DFT results

| Crystal | Case | Theory | Result |
|---|---|---|---|
| gas-phase silylation reaction Ti(CH₃)Cl₃ + SiH₄ → Ti(SiH₃)Cl₃ + CH₄ | - | ωB97X-D3(BJ) | Ti-Si distance (new bond, first product) 2.51 Å; Mayer bond order (MBO) of the newly formed Ti–Si bond in the first product 0.97; q_Hirshfeld(Ti) in product 1 0.35 e; length of the newly formed H–C bond in the second product 1.10 Å; Mayer bond index for the H-C bond formed in the second product 1.00 |
| gaseous Ti(SiH3)(OMe)3 | name: trimethoxo(silyl)titanium | ωB97X-D3(BJ) | Ti-Si internuclear distance 2.550 Å; Ti–O interatomic distance (central atom to ligand) 1.776 Å; smallest oxygen–titanium–oxygen angle 115 °; ∠(O–Ti–O)_max 116 °; θ(O–Ti–Si) 102 ° |
| the gas-phase silylation TiF4 + Si2Cl6 → Ti(SiCl3)F3 + SiCl3F | - | ωB97X-D3(BJ) | Ti-Si distance (new bond, first product) 2.53 Å; Mayer bond order (MBO) of the newly formed Ti–Si bond in the first product 0.92; q_Hirshfeld(Ti) in product 1 0.65 e; length of the newly formed Si–F bond in the second product 1.58 Å; Mayer bond index for the Si-F bond formed in the second product 1.18; Hirshfeld atomic charge of Si in the second reaction product 0.42 e |